Simulation summary

| formula | system | theory | remark | result |
|---|---|---|---|---|
| amorphous Si3N4 surface with 4.3 NH2 nm⁻² and 4.3 NH nm⁻² | reaction C9H22NO3Si* → C9H20O3Si + NH2* at a full inhibitor layer of (3-aminopropyl)triethoxysilane (bound by APTES → SiC9H22NO3* + H*; 1.7 per nm²), 1.16 nm² cell | HSE06-D3(BJ)//r2SCAN+rVV10 | r2SCAN+rVV10 missed its lab check on layers' densities and losses; its edge-sharing tetrahedra may be unusually reactive; one patch of a glass that a learned potential made; the slab has a lower form | activation energy 2.94 eV; reaction energy with products adsorbed 0.64 eV; reaction energy ΔE, products fully separated 1.89 eV; energy cost of desorbing the volatile by-product 1.25 eV |
| bare TiN(100) slab | reaction [C4H9S]* + CCTBA → [C4H9S]Co2(CO)5(C6H10)* + CO (CCTBA = dicobalt hexacarbonyl tert-butylacetylene) at a full inhibitor layer of butanethiol (bound by BuSH → C4H9S* + ½ H2; 5.6 per nm²), 1.78 nm² cell | rev-vdW-DF2//r2SCAN+rVV10 | not checked against measurements; from a constrained structure, not a true saddle; its electronic state is in doubt; the reference layer relaxed to a lower form | activation barrier from the adsorbed state 6.60 eV |